An inhibitor layer of trimethoxy(propyl)silane (bound by Si(nPr)(OMe)3 → SiC5H13O2* + CH2O* + ½ H2) on clean Mo(110) (cell footprint 1.54 nm²) was studied in r2SCAN+rVV10 (remark: this method missed its lab check on layers' densities and losses; the first product reacted further), where its reaction energy per added molecule (from 0 to 0.7 per nm²) equals -2.90 eV, its reaction energy per added molecule (from 0.7 to 1.3 per nm²) equals -2.62 eV and its reaction energy per added molecule (from 1.3 to 2 per nm²) equals -1.43 eV. One Xe atom in organosilicate glass (SiCOH) with CH3/Si = 2/3 (Si27C18O45H54 model) (closest guest–host pair Xe···H at 2.91 Å, in one cell's bottleneck centred 2.39 Å from the nearest atom of the glass without the guest) was studied in transition-state theory on r2SCAN+rVV10 (remark: not checked against measurements; the glass is a bond-switching model; uncertain by an order of magnitude or more; a real film may be far more permeable), where its log10 of the permeability in mol/(m s Pa) (that cell's, dilute gas, 25 °C) equals -21.2, its log10 of the permeability in mol/(m s Pa) (that cell's, dilute gas, 200 °C) equals -18.5 and its log10 of the permeability in mol/(m s Pa) (that cell's, dilute gas, 400 °C) equals -17.1. Within r²SCAN, fcc copper (111) surface with 4.5 oxygen atoms per square nanometer, deposited at random sites and annealed (arithmetic mean, n = 2 samples, simulation cell 89 Å² in area) (remark: not checked against measurements) is found to have a fraction of reflected electrons that keep their in-plane wavevector of 0.19 and a fraction of electrons reflected into another band of 0.00. Within LAK on r2SCAN geometries, an O atom (neighbours Ga at 2.10 Å (which has 5 O), In at 2.16 Å (6 O), In at 2.17 Å (6 O), In at 2.28 Å (4 O); 3.08 Å from the defect) at an O vacancy (charge +1; the missing O was bonded to 4 In; nearest metals In at 2.1 Å, In at 2.2 Å, In at 2.6 Å, In at 2.6 Å and In at 3.7 Å) in amorphous oxide with a metal composition of In:Ga:Zn = 3:1:1 (remark: a learned potential made the glass; it may ionize in a larger cell; this form is never the stable one in HSE06) is found to have a net s spin on the atom (in its PAW sphere) of 0.007 electrons and a net p spin on the atom (in its PAW sphere) of 0.044 electrons. Within rev-vdW-DF2, the reaction CH3N* → CH2N* + H* on Ni(111) is found to have a C-H distance in the transition state (breaking bond) of 1.50 Å, a magnitude of the transition state's imaginary frequency (rigid slab) of 937 cm-1, a net Bader charge on the adsorbate in the transition state of -0.58 e and a zero-point correction to the forward barrier of -0.15 eV. Within r2SCAN with spin–orbit coupling, Os4La7C9 (space group C2/m) (r²SCAN geometry, b < c < a setting) is found to have a product ρλ of resistivity and mean free path (constant mean free path, from the conductivity's mean over directions) of 65.4 ×10⁻¹⁶ Ω m². Within scalar-relativistic MP2, an isolated neutral Mg–Sn atom pair (ΔE = E_pair − ΣE_atom, lowest electronic state identified) (remark: not checked against measurements) is found to have an interaction energy (2 Å apart) of 2.099 eV, an interaction energy (2.2 Å apart) of 0.480 eV and an interaction energy (2.4 Å apart) of -0.302 eV. Within HISS + one-dimensional multiphonon theory with HSE06 coupling, the hydrogen interstitial in β-Si3N4 (space group P63/m) (spin magnetic moments of 1 and 0 μB in charge states 0 and -1, respectively, metastable in charge state -1) (remark: one charge is never the lowest (negative U); one vibration describes it poorly; other routes probably dominate; near or past the s-wave limit, so it only shows fast capture; depends on where the coupling is taken; such values missed their lab check badly, and real capture can be far faster) is found to have a direct multiphonon capture cross-section at 300 K (hole capture at charge -1) of 9e-16 cm². Substitutional lead on the silicon site in 4H-SiC (Wyckoff 2b site, 4-fold coordinated by C, mean neighbour distance 1.89 Å) was studied in DD-RSH-CAM, where its distance from the Pb atom to its nearest neighbour, C (charge 0) equals 2.15 Å and its displacement of the Pb atom from the lattice site (charge 0) equals 0.01 Å. a vacuum-separated HfO2 (101) slab containing 8 cation planes and constructed from the non-centrosymmetric orthorhombic structure (space group Pca2_1) (polar along c, each face carrying 1 H2O per 36 Å² surface cell) was studied in PBEsol on r2SCAN+rVV10 geometries (remark: not checked against measurements; it may have no barrier to the lower form; sensitive to the arrangement of H; only metastable), where its vacuum level at the polarization's positive face minus that at its negative face equals -2.05 eV. Within rev-vdW-DF2//r2SCAN+rVV10, the reaction InMe3 → InMe2* + Me* (InMe3 = trimethylindium) on bare TiN(100) (1.16 nm² cell) (remark: r2SCAN+rVV10 missed its lab check on barriers; a structure isn't fully relaxed) is found to have an activation barrier (from the adsorbed state) of 0.64 eV and a transition-state energy (relative to the separated reactants) of -0.50 eV. The 12 Zn atoms in amorphous In-Ga-Zn oxide (In:Ga:Zn = 4:1:1) (defect-free, quenched sample 1) was studied in r²SCAN (remark: not checked against measurements; a learned potential made the glass), where its standard deviation over atoms of the initial-state Zn 1s shift equals 0.27 eV, its lowest initial-state Zn 1s binding-energy shift (relative to their mean) equals -0.33 eV and its highest initial-state Zn 1s binding-energy shift (relative to their mean) equals 0.42 eV. Ta (space group Im-3m) (under a constant hydrostatic pressure of 4 GPa, in tension along [111], other stresses relaxed, stress and strain counted from the hydrostatic state) was studied in r²SCAN (remark: the structure may change to another form before the highest stress; past the first instability in r2SCAN), where its transverse strain (perpendicular to the load and to [1-10], at 37.5% tensile strain) equals -8.9 %, its transverse strain (perpendicular to the load and to [1-10], at 40% tensile strain) equals -9.4 % and its transverse strain (perpendicular to the load and to [1-10], at 42.5% tensile strain) equals -10.1 %. Substitutional iron on the zinc site in GaInZnO4 (space group R3m) (ordered cell, q = +1, 5 unpaired spins, no phonon-electron scattering, isotropic average) was studied in r2SCAN + T-matrix and Boltzmann transport (remark: this method missed its lab check on dopants that give free carriers; the defect's scattering is probably a little low; leaves out scattering by the defect's spin or reorientation; the real, disordered material conducts heat much less well), where its lattice thermal conductivity at 300 K (1e17 defects/cm³) equals 24.8 W/(m K), its lattice thermal conductivity at 300 K (1e18 defects/cm³) equals 24.8 W/(m K), its lattice thermal conductivity at 300 K (1e19 defects/cm³) equals 24.7 W/(m K), its lattice thermal conductivity at 300 K (1e20 defects/cm³) equals 23.8 W/(m K) and its lattice thermal conductivity at 300 K (1e21 defects/cm³) equals 19.1 W/(m K). Within DD-PBE0, N on O's site in amorphous In-Zn oxide (In:Zn = 1:1) (at an O site originally bonded to Zn at 1.97 Å, Zn at 1.98 Å, Zn at 2.02 Å, In at 2.21 Å) (remark: a learned potential made the glass; not checked against measurements, and a related check on crystals missed; a single hole may be bound too weakly; one site in one model) is found to have a transition level below conduction band (+1/0) of 0.76 eV, a transition level below conduction band (0/-1) of 0.97 eV, a transition level above valence band (+1/0) of 1.77 eV and a transition level above valence band (0/-1) of 1.57 eV. Within ωB97M-V//r2SCAN+rVV10, H2O adsorbed on a full inhibitor layer of bis(dimethylamino)dimethylsilane (bound by SiMe2(NMe2)2 + H* → SiC4H12N* + C2H7N; 3.1 per nm²) on amorphous Ta2O5 with 4.7 OH per nm² (1.27 nm² cell) (remark: r2SCAN+rVV10 missed its lab check on layers' densities and losses; one patch of a glass that a learned potential made; the slab has a lower form) is found to have a molecular adsorption energy (negative if bound) of -0.78 eV. Mo((CH3)3CNH)(NH3) adsorbed on Mo/N-terminated β-Mo2N(001) was studied in r2SCAN+rVV10//rev-vdW-DF2 (remark: the same calculation in rev-vdW-DF2 missed its lab check), where its formation energy (against Mo(s), CH4(g), NH3(g) and H2(g)) equals 1.82 eV. wurtzite Al0.75Sc0.25N with La on 16.7% of the cation sites ((0001) film at +1% biaxial strain, one quasi-random Al28Sc12La8N48 cell, single domain) was studied in r²SCAN (remark: the same calculation in r2SCAN+rVV10 missed its lab check), where its piezoelectric constant d33,f of a clamped film (along its normal) equals 10.92 pm/V. InAs (F-43m) at a substitutional Si doping level of 6.6×10²⁰ cm⁻³ (As-site dopant fraction x = 3.7%) (periodic impurity array (q = 0), undoped r2SCAN+rVV10 latt. params., w/o SOC) was studied in HSE06 on r2SCAN geometries (remark: not checked against measurements), where its band velocity relative to the undoped band's (corrected for the array's band folding, at the Fermi surface) equals 1.01, its spectral weight kept by the unfolded band (at the Fermi surface) equals 89 %, its share of the band on Si (at the Fermi surface) equals 6.1 % and its share of the band on the replaced atom before doping (at the Fermi surface) equals 2.7 %. Within DD-RSH-CAM, Au on Zn's site in zinc-blende ZnSe (space group F-43m) (remark: a charge may not be stable; this method missed its lab check) is found to have a highest stable charge of 1 e and a lowest stable charge of -1 e. Within HSE, an O vacancy holding one H in amorphous In2O3 (mean over 4 sites with 3 In around the site) (remark: a learned potential made the glass; not checked against measurements; in r2SCAN it would probably ionise first at most sites) is found to have a lowest single-hop barrier (charge +1, H moves among the metals) of 1.40 eV. Within rev-vdW-DF2, the reaction tmeda* → CH3N(CH2)CH2CH2N(CH3)CH3* + H* on Al/Co-terminated CoAl(110) (tmeda: tetramethylethylenediamine) (remark: not checked against measurements) is found to have a reaction energy (each species adsorbed separately) of -0.42 eV. Within ωB97X-D3(BJ), the transition state of the gas-phase reaction Ru(C2H5)Cp(CO) + Si(OH)(OSiH3)3 → RuH(OSi(OSiH3)3)(C2H5)Cp(CO) (singlet path; second reactant: a molecular model of a lone silanol; surface modeled: silica) is found to have a H-O distance (breaking bond) of 1.39 Å, a H-O Mayer bond order (breaking bond) of 0.25, a Ru-H distance (forming bond) of 1.61 Å, a Ru-H Mayer bond order (forming bond) of 0.60, a Ru-O distance (forming bond) of 2.15 Å and a Ru-O Mayer bond order (forming bond) of 0.39. the Σ51 (117)[1-10] symmetric tilt grain boundary in CsCl-type NiAl was studied in RPBE (remark: not checked against measurements), where its grain boundary energy equals 0.937 J/m².